At the r2SCAN level, an O atom (bonded to 4 In at 2.10 to 2.26 Å) in amorphous In2O3 (defect-free, quenched sample 5) (remark: such values missed their lab check; a learned potential made the glass) shows a quadrupole coupling C_Q of ¹⁷O of -1.20 MHz and a field-gradient asymmetry η of 0.62.